{"compound": "4H-SnSe2", "system": "(0001) biaxial strain, ε∥ = -4.5%, ε⊥ = 0", "method": "MACE-MPA-0+D3(BJ) (machine-learned potential)", "strain energy [meV per atom]": 44.42, "avg. in-plane stress (+ = tension) [GPa]": -6.785}
{"compound": "monoclinic ZrTiV2Co4Si4", "space_group": "Pm", "system": "(001) biaxial strain, ε = -1%", "method": "PET-OMat-S (machine-learned potential)", "strain energy [meV per atom]": 2.366, "avg. in-plane stress (+ = tension) [GPa]": -2.960}
{"compound": "epsilon-FeSi", "space_group": "P2_13", "system": "-0.8% uniaxial strain parallel to [111]", "method": "r²SCAN", "strain energy [meV per atom]": 0.962, "longitudinal stress in uniaxial tension (+) or compression (−) [GPa]": -3.529}
{"compound": "orthorhombic Si4GeSn3", "space_group": "Cmm2", "system": "(001) biaxial strain, ε = +0.8%", "method": "PET-OMAD-S (machine-learned potential)", "strain energy [meV per atom]": 0.947, "avg. in-plane stress (+ = tension) [GPa]": 0.711}